First-principles data

DFT (LDA) run on tetragonal HfNb2CN2 (space group I4mm, No. 107) (remark: doubtful: it includes the strain energy of another functional's geometry) finished: ΔE_f = -1.41 eV atom⁻¹
DFT (PBEsol) run on orthorhombic MnFeNi2 (space group Cmmm, No. 65) finished: ΔE_f = -0.03 eV atom⁻¹